Computed values

- 4H-SiC, substitutional beryllium impurity at the silicon site next to interstitial fluorine, 4H polytype, charge -1, C1 symmetry, local vibrational mode: the 2nd highest of 5: PBEsol at r2SCAN's lattice (remark: may lie within the host's longitudinal optical band) mode frequency (harmonic) 957 cm^-1